Simulation summary

2L PtSe2 with antiparallel AbC-AcB stacking order, under 1 GPa of vertical compressive stress, atomic planes lettered upward, capitals mark anions
functional: rev-vdW-DF2 with spin-orbit coupling
remark: not checked against measurements
valence band edge Ev relative to the upper vacuum level (at fractional position 0.21 along the line from Γ to K): -5.083 eV
fraction of the VBM state localized on layer 1 from the bottom: 54 %
fraction of the VBM state localized on layer 2 from the bottom: 46 %
conduction band minimum (CBM) relative to the top-side vacuum level, at 0.50 of the way from Γ to M: -4.718 eV
wavefunction weight on layer 1 from the bottom at the conduction band edge Ec: 43 %
wavefunction weight on layer 2 from the bottom at the conduction band edge Ec: 57 %

Al(111) with 0.9 I/nm² on the terrace, etch step *AlI + *I → AlI2(g) (the Al is an adatom, and takes I from the terrace), cell area 1.10 nm²
functional: rev-vdW-DF2//r2SCAN+rVV10
remark: not checked against measurements; the open-shell product is less sure; the saddle may be that of another motion
overall barrier including desorption (largest rise from any state to a later one): 2.38 eV